Mg0.1875Zn0.8125O/ZnO on GaN(0001)
functional: HSE06 + SOC
CBM of ZnO relative to Mg0.1875Zn0.8125O: -0.246 eV
calculated band gap Eg of Mg0.1875Zn0.8125O: 2.84 eV
calculated band gap Eg of ZnO: 2.46 eV